According to r²SCAN, samarium tantalate in Cmc2_1, orthorhombic has a static dielectric constant of 41.4.
At the an index that was given by hand level, YCuSi in P6_3/mmc, hexagonal (gap: HSE06) (remark: with an index that was given by hand) shows a mask's difference in best focus between two pitches of 9.8 nm, a thickness for an optical density of 3 at 193 nm of 42 nm, a contrast of the mask's dense lines of 92.1 %, a film's refractive index n at 193 nm of 1.47 and a film's extinction coefficient k at 193 nm of 2.60.
At the HSE06 with spin-orbit coupling where it matters, averaged at 300 K, over all directions level, Ge3SiS8 in C2 (carriers: holes) shows a mean hole mass in HSE06 of 1.11 mₑ.
According to GGA-PBEsol, V3GaB8 in P-6m2, hexagonal has a net magnetic moment of 0.00 μB per atom.
According to G₀W₀@r²SCAN, Ga4Si in I4/m, tetragonal has a lifetime of electrons at 2 eV by G0W0 of 13.2 fs, an inelastic mean free path of electrons at 2 eV by G0W0 of 19.2 nm, an inelastic mean free path of electrons at 5 eV by G0W0 of 3.4 nm, a lifetime of holes at 2 eV by G0W0 of 11.1 fs and an inelastic mean free path of holes at 2 eV by G0W0 of 15.0 nm.
At the r²SCAN level, BeCo2O4 in Fd-3m, cubic shows a shear modulus of 145 GPa and a Young's modulus of 364 GPa.
According to r²SCAN, Ca3Al2TiSn2O12 in I41/acd has a density of 4.42 g/cm³, an energy above competing phases of -2 meV/atom and a cohesive energy of 5.89 eV/atom.
According to linear response in r²SCAN, DyMgSn in I4/mmm has an electron-phonon coupling λ of 0.21.
According to r²SCAN+rVV10, Zn4InO5(NO3) in P2_1, monoclinic has a calculated least direct gap of 1.08 eV.
At the MPB, on r²SCAN with the gap of HSE06 level, AgCuSb2Se4 in C2/c, monoclinic shows a least pitch of two waveguides at 1550 nm of 972 nm.
According to r²SCAN, KCaAu10 in Pmmm, orthorhombic has a phonon-limited resistivity at 300 K along the best direction in r2SCAN of 7.90 μΩ cm.
According to HSE, Be3Se2S in Cmc2_1, orthorhombic has a volume of 16.1 Å³ per atom.